Simulation summary

[PBEsol] Mg3ZnC4N8 in R-3m: static dielectric constant = 10.9
[PBEsol] Cu4Mo3WO14 in P1 (remark: doubtful: the cell isn't fully relaxed): static dielectric constant = 19.2
[PBEsol] BeZnGe2As4 in I-4 (remark: doubtful): static dielectric constant = 16.1
[PBEsol] Sc4SbAs3O12 in R3m: static dielectric constant = 10.9
[PBEsol] BeCdSeTe in P3m1 (remark: doubtful): static dielectric constant = 9.7
[PBEsol] BaSrMgH6 in P3m1: static dielectric constant = 16.4
[PBEsol] RbGeH3 in P21/m: static dielectric constant = 7.0
[PBEsol] Rb4CdP2 in R-3m (remark: doubtful): static dielectric constant = 8.6
[PBEsol] BaSr3Sb2O in I4mm (remark: doubtful: two programs disagree under PBEsol): static dielectric constant = 20.4
[r2SCAN] LuScB2O6 in R-3: static dielectric constant = 12.3
[r²SCAN+D3(BJ)-ATM] CdHgZn2Te4 in P-4m2 (remark: doubtful): static dielectric constant = 13.1
[PBEsol] Sr2PdTeO6 in C2/m: static dielectric constant = 12.7
[PBEsol] Ga2AlAsP2 in C2221: static dielectric constant = 12.6
[PBEsol] MgAs2 in Pna21: static dielectric constant = 11.2
[PBEsol] Cu2MoWO7 in P-1 (remark: doubtful): static dielectric constant = 19.6
[r2SCAN] ThZrTiO6 in Cm: static dielectric constant = 42.5
[PBEsol] ZnIn2SeS3 in Cm (remark: doubtful): static dielectric constant = 10.7
[PBEsol] Cs3H2F in I4/mmm: static dielectric constant = 10.3
[PBEsol] FrCsTeCl6 in F-43m: static dielectric constant = 7.3
[PBEsol] YBiSb4O8BrCl in I4mm: static dielectric constant = 46.8
[PBEsol] La6MoO12 in R-3: static dielectric constant = 29.5
[PBEsol] LuScCF2 in C2/m (remark: doubtful): static dielectric constant = 28.4
[PBEsol] ordered Li2Te0.75S0.25 in Pm-3m: static dielectric constant = 8.6
[PBEsol] Mg3Lu2ScN3O3 in C2/m (remark: doubtful): static dielectric constant = 39.3
[PBEsol] La2YLu3O9 in P3m1: static dielectric constant = 22.4
[PBEsol] V4Co4SiGe3 in P-43m (remark: doubtful): static dielectric constant = 43.2
[PBEsol] InGaAlN3 in Imm2 (remark: doubtful): static dielectric constant = 11.1
[PBEsol] Cd2Si2AsP3 in C2 (remark: doubtful): static dielectric constant = 14.0
[PBEsol] Zn3CdO8 in R-3: static dielectric constant = 10.7
[PBEsol] Al5PSbAs3 in Cm (remark: doubtful): static dielectric constant = 11.9
[PBEsol] CsLiTeBr4Cl2 in C2: static dielectric constant = 8.8
[PBEsol] K2TeBr4 in I4/mmm: static dielectric constant = 7.8